Calculated properties

Na2AcLuSe4 in P2/m
functional: hybrid DFT (HSE06)
mean atomic volume: 28 Å^3/atom

RaSrSTe in R3m
functional: rSCAN
mean atomic volume: 37 Å^3/atom

CuGaBr4 in C2
functional: r²SCANh
mean atomic volume: 30 Å^3/atom

Ni2SnO4 in Fd-3m
functional: hybrid DFT (HSE06)
remark: not the ground state
mean atomic volume: 11 Å^3/atom